LaAcCrN4 [P21/m] by HSE06 -> calculated least direct gap 2.90 eV, calculated band gap with spin-orbit coupling 2.77 eV, calculated least direct gap with spin-orbit coupling 2.90 eV
κ-aluminum trifluoride by HSE06 -> calculated least direct gap 10.46 eV, calculated band gap with spin-orbit coupling 10.09 eV [experiment: AlF3 (R-3c): band gap 11.0 eV (approximate value)]
Li2InNpO6 [R3, no. 146] by HSE06 -> calculated least direct gap 2.84 eV, calculated band gap with spin-orbit coupling 2.54 eV, calculated least direct gap with spin-orbit coupling 2.59 eV
ZnInGaTe2S2 [C2, no. 5] by HSE06 -> calculated least direct gap 1.81 eV, calculated band gap with spin-orbit coupling 1.70 eV, calculated least direct gap with spin-orbit coupling 1.70 eV
ordered MgSe0.5S0.5 [P-4m2, no. 115] by HSE06 -> calculated least direct gap 3.83 eV, calculated band gap with spin-orbit coupling 3.74 eV
C5H10N2O2 [P21/c] by HSE06 -> calculated least direct gap 5.81 eV, calculated band gap with spin-orbit coupling 5.81 eV
UBrClF [R3m] by r²SCAN+rVV10 -> calculated least direct gap 1.41 eV, calculated band gap with spin-orbit coupling 1.24 eV
trirutile nickel tantalate by HSE06 -> calculated least direct gap 4.51 eV, calculated band gap with spin-orbit coupling 4.41 eV
YTh3O8 [C2/m, no. 12] by HSE06 -> calculated least direct gap 2.05 eV, calculated band gap with spin-orbit coupling 1.85 eV
CaEuFeNbO6 [F-43m, no. 216] by HSE06 -> calculated least direct gap 0.60 eV
CaGa3CmO7 [P2_1, no. 4] by r2SCAN -> calculated least direct gap 3.36 eV
LiUI6 [C2, no. 5] by r²SCAN+rVV10 -> calculated least direct gap 1.06 eV, calculated band gap with spin-orbit coupling 0.99 eV
AuBrF2 [C2/m, no. 12] by HSE06 -> calculated least direct gap 2.73 eV, calculated band gap with spin-orbit coupling 2.65 eV, calculated least direct gap with spin-orbit coupling 2.73 eV
Sn2GeS4 [P2_1/c, no. 14] by HSE06 -> calculated least direct gap 2.33 eV, calculated band gap with spin-orbit coupling 2.17 eV, calculated least direct gap with spin-orbit coupling 2.32 eV
RbTl2TiCl6 [P-1, no. 2] by HSE06 -> calculated least direct gap 2.75 eV, calculated band gap with spin-orbit coupling 2.56 eV
Ra2Fe2O5 [P4/mmm, no. 123] by HSE06 -> calculated least direct gap 2.46 eV, calculated band gap with spin-orbit coupling 2.42 eV